{"formula": "monoclinic YSc2Hf3CN5", "sg": "#8", "xc": "DFT-LDA", "remark": "doubtful: it includes the strain energy of another functional's geometry", "alloy formation enthalpy from the C2/m parent compounds YSc2Hf3N6 and YSc2Hf3C6 [meV atom⁻¹]": -54.05}